Within harmonic transition-state theory on rev-vdW-DF2, the reaction Al(N(CH3)2)2(CH3)* → Al(N(CH3)2)(CH3)* + N(CH3)2* on Al-terminated D023-ZrAl3(110) (remark: this method missed its lab check on barriers) is found to have a log10 of the forward rate coefficient in s⁻¹ at 200 °C of 7.2, a log10 of the forward rate coefficient in s⁻¹ at 300 °C of 8.3, a log10 of the forward rate coefficient in s⁻¹ at 400 °C of 9.1, a lg(k_rev/s⁻¹) at 300 °C, site-normalised, unit coverages of 3.6 and a log10 of the fraction of gas-phase collisions with the surface that lead to reaction at 300 °C of 0.0.

the conversion of adsorbed H2O to adsorbed OH plus adsorbed hydrogen on Ru(0001) covered beforehand by 2.9 TMM per nm² (1.02 nm² cell, tmm: trimethylenemethane) was studied in harmonic transition-state theory on RPBE//rev-vdW-DF2, where its log10 of the forward rate coefficient in s⁻¹ at 200 °C equals -1.1, its log10 of the forward rate coefficient in s⁻¹ at 300 °C equals 0.8, its log10 of the forward rate coefficient in s⁻¹ at 400 °C equals 2.1, its lg(k_rev/s⁻¹) at 300 °C, site-normalised, unit coverages equals 5.7 and its log10 of the reactive uptake coefficient at 300 °C, excluding site blocking by the layer equals -12.7.

Within harmonic transition-state theory on RPBE//rev-vdW-DF2, the loss of one H atom from adsorbed BH3 to the Rh(100) surface, leaving BH2* and H* is found to have a log10 of the forward rate coefficient in s⁻¹ at 200 °C of 13.0, a log10 of the forward rate coefficient in s⁻¹ at 300 °C of 13.1, a log10 of the forward rate coefficient in s⁻¹ at 400 °C of 13.1, a lg(k_rev/s⁻¹) at 300 °C, site-normalised, unit coverages of 8.9 and a log10 of the fraction of gas-phase collisions with the surface that lead to reaction at 300 °C of 0.0.

Within harmonic transition-state theory on r2SCAN+rVV10//rev-vdW-DF2, the loss of one H atom from adsorbed CH3C(C)OH to the Ir(100) surface, leaving CH2C(C)OH* and H* (remark: the same calculation in rev-vdW-DF2 missed its lab check on barriers) is found to have a log10 of the forward rate coefficient in s⁻¹ at 200 °C of 3.5, a log10 of the forward rate coefficient in s⁻¹ at 300 °C of 5.0, a log10 of the forward rate coefficient in s⁻¹ at 400 °C of 6.0 and a lg(k_rev/s⁻¹) at 300 °C, site-normalised, unit coverages of 4.1.